Calculated properties

Q: What does rVV10 give for Cu_Mg (site 2 of 2) in Mg3Zn5O8 (Fmm2) (on 1 of 6 sublattice sites)?
A: The total spin moment per cell is 1 μ_B and the largest on-site spin moment is 0.589 μ_B.